Calculated properties

We ran r2SCAN meta-GGA on V_O near the nitrided SiO$_2$/polar-face 4H-SiC interface (0.6 Å into the amorphous SiO2 from interface 2, the C face, (000-1), of 4H-SiC against nitrided SiO2, at a site bonded to 1 C + 1 Si) (remark: one site in one model; shallow levels aren't counted) and found that its charge state stable throughout the bandgap of 4H-SiC is 0.00 e.

We ran RPBE//r2SCAN+rVV10 on the removal of one surface atom as GeBr2(g) on Br/Ge(100), coverage 12.5 Br nm⁻², adsorbed on the clean p(2×2) buckled-dimer reconstruction (surface area of 1.28 nm² per cell) (remark: not checked against measurements; a rebuilt layer, which a real surface needn't reach; an upper bound) and found that its energy required for removal at the least strongly held site found, any ligands being taken from the surface is 0.36 eV.

We ran transition-state theory on r2SCAN-D4//PBE0-D3(BJ) on the gas-phase reaction ZnMe(NHMe) → ZnHMe + HN=CH2 (remark: not checked against measurements) and found that its log10(k∞/s⁻¹) at 200 °C is -5.6, its log10(k∞/s⁻¹) at 300 °C is -2.4 and its log10(k∞/s⁻¹) at 400 °C is -0.1.

We ran PBE0-D3(BJ)//ωB97X-D3(BJ) on the gas-phase protolysis SiHCl3 + CH3CH(CH3)OH → SiCl3OCH(CH3)2 + H2 and found that its enthalpy of reaction at 298 K is -101.4 kJ mol⁻¹.